{"compound": "baddeleyite-type HfO2", "system": "carbon replacing oxygen next to a vacancy on the oxygen sublattice, charge +1, spin 1/2, on the O site with 4 Hf at a mean 2.20 Å and the O site with 3 Hf at a mean 2.08 Å, about C1 symmetry, nucleus: Hf with 5 O at 2.04 to 2.17 Å and 1 C at 2.16 Å, 2.16 Å from the atom with the most spin", "method": "HSE06 hybrid DFT", "remark": "this charge is never the stable one; the isotropic part lacks core polarization", "principal ¹⁷⁷Hf hyperfine value (smallest in size) [MHz]": 15.1, "principal ¹⁷⁷Hf hyperfine value (middle in size) [MHz]": 16.7, "principal ¹⁷⁷Hf hyperfine value (largest in size) [MHz]": 28.8}